Simulation summary

Bi4CeLaLi6 (C2/m) / HSE06 (remark: doubtful: it includes the strain energy of another functional's geometry) / formation energy referenced to the P-3m1 phases of Li3CeBi2 and Li3LaBi2 -0.081 meV atom⁻¹